DFT results

According to r²SCAN+rVV10, a (0001) slab of Al$_{0.67}$Sc$_{0.33}$N in the wurtzite structure between the SrO faces of shorted SrMoO$_3$(001) electrodes (8 cation planes thick, ordered alloy with zigzag chains of the rarer cation, cubic perovskite SrMoO3 strained to fit the film, abrupt single-domain model, at the interface that the polarization points toward) (remark: not checked against measurements; an electrode reconstructed) has an out-of-plane separation Δz between the film's outermost cations and the electrode's terminating plane of 2.44 Å, an intralayer buckling of the electrode's 1st layer of 0.84 Å, an area-normalized Bader charge of the adjacent half-electrode of -2.46 e/nm², a mean Bader charge on the outermost nitrogen atoms of the film of -2.23 e and a furthest extent of the film's nitrogen beyond its last cation layer towards the electrode of 0.09 Å.